crystal	symmetry	case	method	remark	result
perovskite-type NbO3Rb	Amm2, #38	biaxial ε_∥ = -3%, (001) plane	DFT-HSE06	-	calculated lowest direct band-gap energy E_dir 4.354 eV
AsGa8P7	R3, #146	biaxial ε_∥ = +2%, (0001) plane	DFT-PBEsol	-	(0001) out-of-plane strain -1.004 %
Co2FeNi3	P2/m, #10	-	DFT (LDA)	-	shortest Co–neighbor distance in the first coordination shell 2.402 angstrom; distance from Co to its farthest first-shell neighbor 2.449 angstrom
In4S3Te	-	2D sheet, +2% equibiaxial in-plane strain	DFT-PBE	-	strain energy E_s 4.324 meV per atom; average in-plane stress (tensile positive) 0.607 N/m
SrBiO2I	Cmcm	-1.5% uniaxial strain along [100]	PET-OMAD-S (machine-learned potential)	-	strain energy E_s 1.320 meV per atom; uniaxial stress σ (positive in tension) -1.264 GPa
Li2O6TiW	R3, #146	-	DFT-HSE06	-	calculated bandgap 4.21 eV
Mg3FeF8	Cmmm	+3.6% shear strain between [010] and [100]	DFT-PBEsol	-	calculated bandgap 0.21 eV
Ge3N8Sn3	Pm, #6	biaxial ε_∥ = +1.5%, (001) plane	DFT-PBEsol	-	a 8.407 angstrom; unit-cell parameter b 3.294 angstrom; c 8.416 angstrom; theoretical density 5.609 g/cm^3; average nearest-neighbour interatomic distance 1.905 angstrom; shortest Sn–neighbor distance in the first coordination shell 1.994 angstrom
Ni3CoAl6	P3m1	on the lattice of Ru3CoAl6	AM05	-	density of electronic states g(E) within roughly 0.2 eV on either side of the Fermi level 0.422 states/eV per atom
InPb4Te5	I4/mmm	-1% uniaxial strain along [100]	DFT-r2SCAN	doubtful: the k-mesh, or the interpolation on it, may be too coarse	density of electronic states g(E) within roughly 0.2 eV on either side of the Fermi level 0.144 states/eV per atom
GaGeV	Fdd2, #43	-	SevenNet-l3i5 (machine-learned potential)	without LO-TO splitting	highest optical phonon frequency at Γ 302 cm^-1
Mo2ReS8W	P3m1, #156	+3% [1-100]/[11-20] shear strain	DFT-PBE	-	density of electronic states g(E) within roughly 0.4 eV on either side of the Fermi level 0.255 states/eV per atom